First-principles data

GaAlN$_{2}$ (#59), (100)-plane biaxial strain: -3% by HSE06 hybrid DFT -> calculated E$_{g}$^dir 3.735 eV